Calculations on Ba3Ga2Sn4 (space group C2/m) with r²SCAN yield an energy of formation of -0.67 eV/atom. Calculations on ZrTa2 (space group P63/mmc) with r²SCAN yield a resistivity times mean free path along worst axis of 14.1 ×10⁻¹⁶ Ω m². Calculations on LaCu11Ga (space group C2/m) with r²SCAN yield an energy of formation of -0.10 eV/atom. With r2SCAN shifted to the HSE06 gap+SOC, we obtain for BiAuS2 (space group P1) a refractive index at 589 nm (at 22° from b) of 4.02, a refractive index at 589 nm (at 13° from c) of 4.34 and a refractive index at 589 nm (at 13° from a) of 4.55.